Simulation summary

## CHCCHCCH_ads on ruthenium (0001)
r2SCAN+rVV10//rev-vdW-DF2 results
remark: the same calculation in rev-vdW-DF2 missed its lab check
formation energy with CH$_4$(g) and H$_2$(g) as reference states: 4.96 eV